DFT results

| Crystal | Case | Theory | Remark | E_seg relative to a substitutional site in bulk RuAl (negative if bound) [eV] |
|---|---|---|---|---|
| Al_Ru at the Σ5 (310)[001] STGB of CsCl-type RuAl | substituting on the most open Ru site, one antisite atom per 0.84 nm² | r²SCAN | not checked against measurements | -1.10 |
| Mn occupying Ru sites at the coincidence-lattice interface of RuAl(110) against N-terminated TiN(111) | substituting on the most compressed Ru site, one solute atom per 1.64 nm², matched at 13:21 surface cells, rotated by 11.3°, TiN strained by 1.7% and -1.2% | r²SCAN | not checked against measurements; an idealized interface, with no sites tried inside the TiN | -0.37 |